Computed values

Q: What does r²SCAN-D4//ωB97X-D3(BJ) give for the gas-phase dissociation GeCl3(OPh) → GeCl2(OPh) + Cl (remark: not checked against measurements)?
A: The bond dissociation energy D_0 is 3.74 eV.

Q: What does rev-vdW-DF2//r²SCAN+rVV10 give for MoCl5 adsorbed on a full inhibitor layer of butylphosphonic acid (bound by BuPO3H2 + OH* → PC4H10O3* + H2O; 3.3 per nm²), less one molecule per cell, on a-HfO₂ slab with 6.7 surface OH per nm² (in-plane cell area 1.19 nm²) (remark: not checked against measurements; includes a rearrangement of the surface; one patch of a glass that a learned potential made)?
A: The adsorption energy of the intact molecule, negative when bound is -1.19 eV.

Q: What does DD-PBE0 on HSE06 geometries give for the Ge-Si pair (Ge_Si–Siᵢ) in c-Si (charge -1, spin 1/2, about Cs symmetry, nucleus: Ge with 4 Si at 2.34 to 2.53 Å, part of the defect and with the most spin) (remark: probably depends on the cell's size; sensitive to the k-mesh; the isotropic part lacks core polarization)?
A: The isotropic hyperfine coupling A_iso of the ⁷³Ge nucleus is 1.28 MHz and the b(⁷³Ge) (hyperfine tensor with A∥ = a + 2b) is -6.17 MHz.

Q: What does DFT (LDA) give for Ca and Ta co-doped wurtzite AlN (16.7% and 8.33% of cation sites, respectively) (stress-free, Al₃₆Ca₈Ta₄N₄₈ SQS supercell, one configuration) (remark: the same calculation in r2SCAN+rVV10 missed its lab check)?
A: The ε∞ perpendicular to c is 5.21 and the extraordinary component of the high-frequency dielectric tensor, E ∥ c is 5.41.

Task: estimate the DFT-r2SCAN result for an In atom (bonded to 6 O; 3.49 Å from the defect) at interstitial H (charge -1; as H on metal; nearest metals In at 1.9 Å, In at 2.0 Å, Ga at 2.6 Å, Ga at 3.1 Å and In at 3.1 Å) in amorphous indium gallium zinc oxide with an atomic ratio of In:Ga:Zn = 2:2:1 (remark: such values missed their lab check, which had only other elements; a learned potential made the glass; usually not the lowest form at this charge).
Answer: ¹¹⁵In nuclear quadrupole coupling constant (C_Q) 215 MHz and EFG asymmetry parameter η 0.66

Q: What does ωB97M-V//ωB97X-D3(BJ) give for the product complex of the gas-phase abstraction TiI4 + H → TiI3 + HI (doublet) (remark: not checked against measurements)?
A: The ΔH_298 with respect to the isolated reactants is -138.1 kJ/mol.

Task: estimate the r²SCAN+rVV10 result for the reaction AlMe3 → AlMe2* + Me* (AlMe3 = trimethylaluminium) at a full inhibitor layer of bis(dimethylamino)dimethylsilane (bound by SiMe2(NMe2)2 + H* → SiC4H12N* + C2H7N; 1.8 per nm²), less one molecule per cell, on a-Al₂O₃ slab with 7.2 surface OH per nm² (in-plane cell area 1.11 nm²) (remark: one patch of a glass that a learned potential made; the slab has a lower form).
Answer: Bader atomic charge of the O atom taking part in the reaction, at the transition state -1.72 e and Bader atomic charge of the C atom taking part in the reaction, at the transition state -0.72 e

Q: What does RPBE//rev-vdW-DF2 give for the surface reaction CH₂OH(ads) → CHOH(ads) + H(ads) on the Mo/N-terminated (001) plane of β-Mo₂N (remark: the program warned about an electronic state)?
A: The forward activation barrier from the adsorbed reactant is 0.87 eV.

Task: estimate the rev-vdW-DF2 result for Al(CH3)3 adsorbed on Cu(111) (remark: this method missed its lab check).
Answer: binding energy to the surface (negative if bound) -0.78 eV and formation energy E_f with respect to solid aluminum and gaseous CH₄ and H₂ 1.23 eV

Task: estimate the HSE06 on r²SCAN geometries result for an O atom (bonded to 1 In, 1 Ga and 1 Zn; 2.89 Å from the defect) at an O vacancy holding one H (charge -1; as H on metal; the missing O was bonded to 1 In, 2 Ga and 1 Zn; nearest metals Ga at 1.6 Å, In at 1.8 Å, Ga at 2.1 Å, Zn at 2.6 Å and Zn at 3.6 Å) in amorphous indium gallium zinc oxide with an atomic ratio of In:Ga:Zn = 1:2:1 (remark: such values missed their lab check; a learned potential made the glass; metals trap two of the electrons, and in HSE06 such forms are almost never as stable as charge +1).
Answer: ¹⁷O quadrupole coupling constant (C_Q) 4.97 MHz

Task: estimate the ωB97M-V//ωB97X-D3(BJ) result for the gas-phase dissociative ionization e⁻ + Co(EtCp) → Co⁺ + EtCp + 2 e⁻ (remark: not checked against measurements; unsure, as CCSD(T) disagrees).
Answer: thermochemical threshold at 0 K 10.20 eV

Q: What does rev-vdW-DF2 give for outward B diffusion at Rh(111) (B areal density 1.8 nm⁻², from the energetically preferred site 2.15–4.3 Å below the surface to that in the top 2.15 Å) (remark: not checked against measurements)?
A: The ZPE-uncorrected overall barrier is 2.57 eV, the zero-point energy correction to the barrier is -0.01 eV and the frequency factor at 300 °C is 7.8e+12 s⁻¹.